Simulation summary

Within HSE06 hybrid DFT, tetragonal cesium tribromogermanate (CsGeBr3) [P4/mmm] (remark: doubtful: the k-mesh, or the interpolation on it, may be too coarse) is found to have an E_onset (α = 10 μm⁻¹) of 2.353 eV, a R at 589 nm of 19.97 %, a RI at 589 nm of 2.571 and a k at 589 nm of 0.313.

tetragonal ZnCd4S5 [I-4m2] (ε_biax = -0.8% in the (001) plane) was studied in HSE06 hybrid DFT, where its E_onset (α = 10 μm⁻¹) equals 3.566 eV, its R at 589 nm equals 17.57 %, its RI at 589 nm equals 2.443, its RI at 193 nm equals 3.030 and its k at 193 nm equals 1.186.